Computed values

* InGa3Se4 [P3m1], Cd substituting for In (site 2 of 2), 1 in 6: PET-OMat-S+D3(BJ) (machine-learned potential) substitutional energy 0.74 eV